Task: estimate the r2SCAN+rVV10 result for trigonal LiCrS2 in P-3m1.
Answer: calculated electronic band gap 1.8 eV

Q: What does r2SCAN+U give for monoclinic Mn2O3(OH) in C2/m?
A: The calculated electronic band gap is 1.5 eV.

Task: estimate the r2SCAN result for tetragonal Na3Fe4Sb4 in I4mm.
Answer: calculated electronic band gap 0.0 eV

Task: estimate the r2SCAN result for Ca2Ni7ZnB2 in R-3m.
Answer: calculated electronic band gap 0.0 eV

Task: estimate the r2SCAN result for monoclinic HfWIr2Si2 in P2_1/m.
Answer: calculated electronic band gap 0.0 eV

Task: estimate the HSE06 result for rhombohedral RbNaLu2O4 in R-3m.
Answer: calculated electronic band gap 5.3 eV

Task: estimate the HSE06 result for tetragonal RbLuOF2 in P4/mmm.
Answer: calculated electronic band gap 4.8 eV

Task: estimate the HSE06 result for tetragonal cesium tetrachloroaluminate (CsAlCl4) in P4/n.
Answer: calculated electronic band gap 6.8 eV

Q: What does PBE give for rhombohedral Eu9O8Cl2 in R-3m?
A: The calculated electronic band gap is 0.0 eV.

Task: estimate the HSE06 result for hexagonal AlB4O6N in P6_3mc.
Answer: calculated electronic band gap 9.7 eV

Q: What does r2SCAN give for triclinic Ca2BC2N2(CN) in P1?
A: The calculated electronic band gap is 1.2 eV.

Q: What does HSE06 give for tetragonal KLiUF8 in I-4?
A: The calculated electronic band gap is 4.7 eV.